Calculated properties

We ran r²SCAN on CaAl$_{2}$Ge$_{2}$ [#194] and found that its width of the hyperbolic region is 0.00 eV and its mean interband ε″ (800–2500 nm) is 2.0.
When CsMnCrF$_{6}$ [#149] is calculated with HSE, the calculated E$_{g}$^dir is 5.05 eV.
We ran r²SCAN on TiRh$_{5}$Ga$_{2}$ [#139] and found that its 3d orbital population per Ti atom (occupied states) is 2.7, its normalized first moment of the occupied Ti 3d projected density of states about E$_{F}$ is -2.44 eV, its 4d orbital population per Rh atom (occupied states) is 8.3, its normalized first moment of the occupied Rh 4d projected density of states about E$_{F}$ is -2.89 eV, its 4s orbital population per Ga atom (occupied states) is 1.0 and its normalized first moment of the occupied Ga 4s projected density of states about E$_{F}$ is -7.80 eV.
We ran r2SCAN+U on Cu$_{2}$Pd$_{3}$O$_{8}$ [#12] and found that its net spin moment is 0.00 μB per atom.
We ran r2SCAN+rVV10 on C11H12FIN4O3 [P1] and found that its shear modulus G is 7.8 GPa, its Young's modulus E is 20.0 GPa, its Poisson's ratio is 0.27, its mass density is 2.10 g/cc, its bulk modulus is 12.4 GPa and its Ranganathan–Ostoja-Starzewski anisotropy index is 3.2.
When Ir-193 Mossbauer data on LiMg$_{2}$Ir [#225] is calculated with r²SCAN, the iridium isomer shift referenced to metallic iridium is 1.03 mm/s and the quadrupole splitting ΔE$_{Q}$ of Ir is 0.00 mm/s.
We ran r²SCAN on HfRhSn [#190] and found that its average volume of hafnium atoms by Bader partitioning is 14.4 Å^3, its average volume of rhodium atoms by Bader partitioning is 21.3 Å^3 and its average volume of tin atoms by Bader partitioning is 20.2 Å^3.
We ran r²SCAN on BaAgCd2 [Cmcm] and found that its ΔE$_{f}$ is -0.32 eV atom⁻¹.
When RbRhNpSe$_{3}$ [#11] is calculated with r2SCAN+rVV10, the main component V$_{zz}$ of the EFG tensor at Rb is -2.97 ×10²¹ V/m², the Rb-site field-gradient asymmetry parameter is 0.09, the unsigned quadrupole coupling constant (QCC) of Rb is 9.58 MHz, the highest zero-field quadrupole resonance frequency of the Rb nuclei is 4.80 MHz, the main component V$_{zz}$ of the EFG tensor at Rh is 6.11 ×10²¹ V/m² and the Rh-site field-gradient asymmetry parameter is 0.95.
When Na$_{5}$CeS$_{4}$ [#71] is calculated with r2SCAN+rVV10, the 5d orbital population per Ce atom (occupied states) is 1.7, the 4f orbital population per Ce atom (occupied states) is 1.2, the band center ε_4f − E$_{VBM}$ of occupied Ce states is -0.29 eV, the 3p orbital population per S atom (occupied states) is 5.1 and the band center ε_3p − E$_{VBM}$ of occupied S states is -2.85 eV.
When BaSrMg$_{2}$F$_{8}$ [#82] is calculated with r²SCAN, the electron effective mass is 0.54 mₑ.
We ran r²SCAN on Ti$_{6}$CO$_{2}$ [#58] and found that its wavelength of the dip in R(λ) is 400 nm and its reflectance at the dip is 45 %.
When YUSi$_{2}$O$_{8}$ [#119] is calculated with r2SCAN+U, the energy above hull (E$_{hull}$) is 10 meV per atom and the mass density is 5.82 g/cc.
When SrYbPBr [#160] is calculated with HSE, the calculated E$_{g}$ is 1.25 eV.
When Y$_{2}$RhIrGa [#44] is calculated with r²SCAN, the average volume of yttrium atoms by Bader partitioning is 15.4 Å^3, the average volume of rhodium atoms by Bader partitioning is 24.2 Å^3, the average volume of iridium atoms by Bader partitioning is 27.4 Å^3 and the average volume of gallium atoms by Bader partitioning is 17.7 Å^3.
We ran r2SCAN+rVV10 on Pb$_{3}$I$_{4}$Br$_{2}$ [#166] and found that its m$_{e}$* in the ab plane is 0.31 mₑ.
We ran r2SCAN+rVV10 on Cs$_{2}$HgOH [#11] and found that its unsigned quadrupole coupling constant (QCC) of H is 0.292 MHz and its highest zero-field quadrupole resonance frequency of the H nuclei is 0.219 MHz.
When TiSb$_{3}$(PO$_{4}$)$_{6}$ [#146] is calculated with r2SCAN+U, the elastic constant C$_{15}$ is 4.2 GPa.
We ran r²SCAN on Na3PdO4 [P2/c] and found that its average volume of sodium atoms by Bader partitioning is 7.8 Å^3, its average volume of palladium atoms by Bader partitioning is 11.0 Å^3 and its average volume of oxygen atoms by Bader partitioning is 14.5 Å^3.
When ZnSiF$_{6}$ [#148] is calculated with r²SCAN, the energy above hull (E$_{hull}$) is 0.0 meV per atom, the cohesive energy of the solid is 4.54 eV atom⁻¹ and the mass density is 3.90 g/cc.
We ran r2SCAN+rVV10 on La$_{4}$Cu$_{3}$Bi$_{8}$ [#115] and found that its reflectance at 450 nm is 49 %, its reflectance at 550 nm is 46 %, its reflectance at 633 nm is 45 % and its reflectance at 650 nm is 45 %.
When RhPt$_{2}$Zn$_{4}$ [#139] is calculated with r²SCAN, the Fermi-level density of states is 0.26 per eV per atom.
We ran r2SCAN+rVV10 shifted to the HSE06 gap on C$_{15}$H$_{11}$BF$_{2}$N$_{2}$ [#15] and found that its n$_{∞}$ is 1.97, its high-frequency dielectric constant is 3.87, its 589 nm refractive index is 2.46, its zero-frequency electronic birefringence Δn(0) is 0.669, its birefringence at 589 nm is 1.681 and its E$_{onset}$ (direct absorption, α = 1/μm) is 2.33 eV.
We ran r²SCAN on Sc$_{6}$SbSe$_{5}$ [#12] (remark: metallic, and in good metals electrons carry most of the heat) and found that its K/μ is 1.87, its v$_{l}$ is 5.28 km/s, its transverse sound velocity is 2.95 km/s, its mean sound velocity v$_{m}$ is 3.28 km/s, its Debye temperature θ$_{D}$ is 353 K and its κ$_{min}$ is 0.81 W m-1 K-1.
When CeHIBr [P-3m1] is calculated with r2SCAN+rVV10, the 5d orbital population per Ce atom (occupied states) is 1.8, the 4f orbital population per Ce atom (occupied states) is 1.2, the band center ε_4f − E$_{VBM}$ of occupied Ce states is -0.26 eV, the 1s orbital population per H atom (occupied states) is 1.2, the band center ε_1s − E$_{VBM}$ of occupied H states is -3.32 eV and the 5p orbital population per I atom (occupied states) is 5.2.
When Se2Br2 [Aea2] is calculated with HSE, the calculated E$_{g}$ is 2.20 eV.
When SrYBi$_{2}$ [#166] is calculated with r2SCAN+rVV10, the mean interband ε″ (800–2500 nm) is 14.
When cubic VFeSb is calculated with r²SCAN, the volume-normalised absorption cross-section of a small spherical particle in water over 400–700 nm is 8.7 μm²/μm³ and the volume-normalised absorption cross-section of a small spherical particle in water over 700–1350 nm is 5.9 μm²/μm³.
When LaNi$_{4}$Cu$_{8}$ [#139] is calculated with r²SCAN, the shear modulus G is 49.2 GPa, the Young's modulus E is 132 GPa, the Poisson's ratio is 0.35, the mass density is 8.76 g/cc, the bulk modulus is 143 GPa and the Ranganathan–Ostoja-Starzewski anisotropy index is 0.98.
We ran r²SCAN on Sc$_{6}$Ru$_{5}$Au [#71] and found that its unscreened Drude plasma frequency ħω_p is 5.62 eV, its minimum unscreened plasma energy over polarizations is 5.45 eV, its position of the lowest plasmon resonance is 11.18 eV, its fraction of incident sunlight absorbed by an opaque specimen is 42 %, its luminous transmittance of a 10 nm thick film is 33 % and its width of the hyperbolic region is 0.00 eV.
We ran r2SCAN+rVV10 on Ca2GeS4 [Pnma] and found that its electron DOS mass m$_{de}$ is 2.2 mₑ, its N$_{C}$ (300 K) is 8.3e+19 cm^-3, its energy distance from the lowest conduction band to the next is 0.00 eV, its hole effective mass m$_{h}$* is 2.0 mₑ, its effective hole mass for density of states calculations is 4.7 mₑ and its effective density of states at the valence band edge at 300 K is 2.6e+20 cm^-3.
We ran r2SCAN+rVV10 on K$_{2}$TlGdI$_{6}$ [#5] and found that its elastic constant C$_{44}$ is 2.7 GPa, its elastic constant C$_{55}$ is 6.0 GPa, its elastic constant C$_{66}$ is 2.3 GPa, its elastic constant C$_{15}$ is -3.7 GPa, its elastic constant C$_{25}$ is 3.2 GPa and its elastic constant C$_{35}$ is -0.4 GPa.